DFT results

- Mg at the Σ3 (111)[1-10] symmetric tilt grain boundary in bcc Mo, substituting for Mo, 5.82 solute atoms per nm²: r2SCAN meta-GGA min. Mg-Mo interatomic distance, d_min 2.87 Å, q_Bader(Mg solute) 1.55 e, additional expansion perpendicular to the boundary plane vs. the clean boundary 0.07 Å